Simulation summary

oxygen vacancy near the a-Al₂O₃/β-Ga₂O₃(-201) interface, 1.9 Å into the amorphous Al2O3 from interface 2, at a site bonded to 3 Al / HISS (remark: one site in one model; one charge is only metastable; a lower structure may be missing; the same calculation in HSE06 missed its lab check) / defect transition energy (+2/+1) measured upward from the top of the β-Ga₂O₃ valence band: 6.02 eV / defect transition energy (+2/0) measured upward from the top of the β-Ga₂O₃ valence band: 5.43 eV